{"compound": "double perovskite Ba2MoNiO6", "space_group": "Fm-3m", "system": "neutral Li interstitial, 40-atom cell", "method": "DFT-r2SCAN", "remark": "not the ground state", "net spin moment of the cell [μB]": 9, "largest spin moment on one atom [μB]": 1.701}
{"compound": "In5Ga3Se5S3", "space_group": "P3m1", "system": "P substituting for S (site 1 of 3), 1 in 9", "method": "HISS", "remark": "doubtful", "net spin moment of the cell [μB]": 1}
{"compound": "aluminium arsenate (AlAsO₄)", "space_group": "Cmmm", "system": "substitutional N impurity at the O site (NO) (next to 2 Al and 1 As), 1 in every 32 substituted", "method": "r2SCAN+rVV10", "net spin moment of the cell [μB]": 1, "largest spin moment on one atom [μB]": 0.666}
{"compound": "RhF3", "space_group": "Fd-3m", "system": "O substituting for F, 8.33% O", "method": "DFT-r2SCAN", "net spin moment of the cell [μB]": 1, "largest spin moment on one atom [μB]": 0.439}
{"compound": "Cr4 Cu1 In1 Se8", "space_group": "I-4m2", "system": "substitutional Bi impurity at the Se site (BiSe) (next to 3 Cr and 1 Cu), 1 in every 16 substituted", "method": "DFT-HSE06", "net spin moment of the cell [μB]": 22.91, "largest spin moment on one atom [μB]": 3.120}
{"compound": "SrCaY4S8", "space_group": "R3m", "system": "neutral Y vacancy (4-fold site), 28-atom cell", "method": "r2SCAN+rVV10", "remark": "doubtful: the cells may differ in a second way, such as a distortion that only some of them made, so their differences needn't come from the stated change", "net spin moment of the cell [μB]": 1, "largest spin moment on one atom [μB]": 0.468}
{"compound": "K1 La1 O6 Ti2", "space_group": "Imm2", "system": "neutral La vacancy defect (VLa), 40-site supercell", "method": "DFT-PBEsol", "net spin moment of the cell [μB]": 3, "largest spin moment on one atom [μB]": 0.185}
{"compound": "SrAl2Ge2O8", "space_group": "P-3", "system": "Ga substituting for Ge, 12.5% Ga", "method": "r2SCAN+rVV10", "net spin moment of the cell [μB]": 1, "largest spin moment on one atom [μB]": 0.651}
{"compound": "O9 Pb3 Sn2 Ti1", "space_group": "P3m1", "system": "neutral Sn vacancy defect (VSn) (site 1 of 2), 30-site supercell", "method": "PBEsol+SOC", "remark": "doubtful: the moment doesn't fit the electron count, so bands are partly filled on this k-mesh", "net spin moment of the cell [μB]": 2.509, "largest spin moment on one atom [μB]": 0.663, "largest orbital moment on one atom, in size [μB]": 0.004}
{"compound": "inverse spinel nickel manganite", "space_group": "Imma", "system": "neutral O vacancy defect (VO) (next to 2 Mn and 2 Ni), 28-site supercell", "method": "DFT-r2SCAN", "net spin moment of the cell [μB]": 0.000, "largest spin moment on one atom [μB]": 4.459}
{"compound": "Cd3 Hg2 S7 Zn2", "space_group": "R3m", "system": "substitutional P impurity at the S site (PS) (next to 3 Cd and 1 Hg), dopant: P, 14.3%", "method": "DFT-r2SCAN", "remark": "doubtful", "net spin moment of the cell [μB]": 0.354, "largest spin moment on one atom [μB]": 0.197}
{"compound": "kesterite Cu2ZnGeS4", "space_group": "I-4", "system": "Ir substituting for Ge, 1 in 4", "method": "HLE16", "remark": "doubtful", "net spin moment of the cell [μB]": 1.003, "largest spin moment on one atom [μB]": 0.617}
{"compound": "ordered Mg₀.₅Cd₀.₂₅Zn₀.₂₅S", "space_group": "I-42m", "system": "substitutional Sb impurity at the Cd site (SbCd), 1 in every 5 substituted", "method": "Hartree-Fock", "net spin moment of the cell [μB]": 1, "largest spin moment on one atom [μB]": 0.390}
{"compound": "In2 S5 Zn2", "system": "neutral Zn vacancy defect (VZn) (site 2 of 2) in a sheet, 36-site supercell", "method": "DFT-r2SCAN", "remark": "doubtful: the moment doesn't fit the electron count, so bands are partly filled on this k-mesh", "net spin moment of the cell [μB]": 1.556, "largest spin moment on one atom [μB]": 0.453}
{"compound": "2H delafossite copper(I) aluminate", "system": "substitutional P impurity at the O site (PO), 1 in every 16 substituted", "method": "DFT-r2SCAN", "net spin moment of the cell [μB]": 1.002, "largest spin moment on one atom [μB]": 0.282}
{"compound": "C2 N4 Si1", "space_group": "Pn-3m", "system": "substitutional Ag impurity at the Si site (AgSi), 1 in every 4 substituted", "method": "DFT-PBEsol", "net spin moment of the cell [μB]": 0.926, "largest spin moment on one atom [μB]": 0.066}
{"compound": "MgNi2IrO6", "space_group": "R3", "system": "Sn substituting for Ni (site 1 of 2), 1 in 8", "method": "r2SCAN+rVV10", "remark": "doubtful", "net spin moment of the cell [μB]": 4, "largest spin moment on one atom [μB]": 1.411}
{"compound": "ordered In₀.₂₅Al₀.₇₅P₀.₇₅Sb₀.₂₅", "space_group": "R3m", "system": "neutral In vacancy defect (VIn), 32-site supercell", "method": "vdW-DF2", "remark": "doubtful: the moment doesn't fit the electron count, so bands are partly filled on this k-mesh", "net spin moment of the cell [μB]": 0.878, "largest spin moment on one atom [μB]": 0.493}
{"compound": "ilmenite-type ZnSnO3", "space_group": "R-3", "system": "Fe substituting for Sn, 1 in 8", "method": "DFT-PBEsol", "net spin moment of the cell [μB]": 4, "largest spin moment on one atom [μB]": 3.083}
{"compound": "trirutile-type nickel tantalate", "system": "substitutional Co impurity at the Ni site (CoNi), 1 in every 4 substituted", "method": "DFT-PBEsol", "net spin moment of the cell [μB]": 9, "largest spin moment on one atom [μB]": 2.525}
{"compound": "SrSnGeO5", "space_group": "C2/c", "system": "neutral Sn vacancy, 32-atom cell", "method": "DFT-PBEsol", "net spin moment of the cell [μB]": 4}
{"compound": "CdI2-type silicon disulfide", "system": "substitutional Nb impurity at the Si site (NbSi), 1 in every 9 substituted", "method": "DFT-r2SCAN", "net spin moment of the cell [μB]": 1, "largest spin moment on one atom [μB]": 0.665}
{"compound": "Br3 Cu1 Fe1 I1", "space_group": "P1", "system": "substitutional S impurity at the Br site (SBr) (site 2 of 3), 1 in every 12 substituted", "method": "DFT-PBEsol", "net spin moment of the cell [μB]": 1, "largest spin moment on one atom [μB]": 3.502}
{"compound": "molybdenum oxytrichloride (MoOCl₃)", "space_group": "P2₁/c", "system": "substitutional Nb impurity at the Mo site (NbMo), 1 in every 8 substituted", "method": "rVV10", "net spin moment of the cell [μB]": 7, "largest spin moment on one atom [μB]": 0.443}
{"compound": "Al1 F6 Na1 Tl2", "space_group": "Fm-3m", "system": "substitutional Hg impurity at the Tl site (HgTl), 1 in every 8 substituted", "method": "DFT-PBEsol", "net spin moment of the cell [μB]": 1, "largest spin moment on one atom [μB]": 0.522}
{"compound": "As3 Ga5 Se3", "space_group": "Pmm2", "system": "substitutional Ge impurity at the As site (GeAs) (site 1 of 2), 1 in every 12 substituted", "method": "DFT-r2SCAN", "remark": "doubtful: the moment doesn't fit the electron count, so bands are partly filled on this k-mesh", "net spin moment of the cell [μB]": 0.778, "largest spin moment on one atom [μB]": 0.119}
{"compound": "gallium(II) sulfide (GaS)", "space_group": "R-3m", "system": "substitutional Co impurity at the Ga site (CoGa), 1 in every 14 substituted", "method": "r2SCAN+D3(BJ)", "net spin moment of the cell [μB]": 2, "largest spin moment on one atom [μB]": 1.968}
{"compound": "KBa2TlI6", "space_group": "R3", "system": "Na substituting for Ba (site 1 of 2), 1 in 8", "method": "DFT (LDA)", "remark": "doubtful: the moment doesn't fit the electron count, so bands are partly filled on this k-mesh", "net spin moment of the cell [μB]": 0.824, "largest spin moment on one atom [μB]": 0.120}
{"compound": "α-copper gallium oxide", "system": "substitutional Mn impurity at the Cu site (MnCu), dopant: Mn, 14.3%", "method": "DFT-PBEsol", "net spin moment of the cell [μB]": 4.074, "largest spin moment on one atom [μB]": 3.422}
{"compound": "Ba2NH", "space_group": "R3m", "system": "C substituting for N, 1 in 7", "method": "PBEsol+SOC", "net spin moment of the cell [μB]": 0.990, "largest spin moment on one atom [μB]": 0.315, "largest orbital moment on one atom, in size [μB]": 0.001}
{"compound": "Ba2 Cr1 Nb1 O6", "space_group": "Fm-3m", "system": "substitutional Zn impurity at the Cr site (ZnCr), 1 in every 4 substituted", "method": "r2SCAN+rVV10", "remark": "not the ground state", "net spin moment of the cell [μB]": 8, "largest spin moment on one atom [μB]": 2.317}
{"compound": "cubic double perovskite strontium aluminum tantalate", "system": "substitutional Bi impurity at the Sr site (BiSr), 1 in every 8 substituted", "method": "AM05", "net spin moment of the cell [μB]": 0.998, "largest spin moment on one atom [μB]": 0.415}